DFT results

Compound & Space group & Functional & Result \\
\hline
AgFeY$_{3}$ & P2$_{1}$/m & r²SCAN & magnetic moment 0.0 μB/atom \\
VRh$_{2}$Te$_{6}$ & C2/m & r2SCAN+rVV10 & formation energy -0.4 eV/atom \\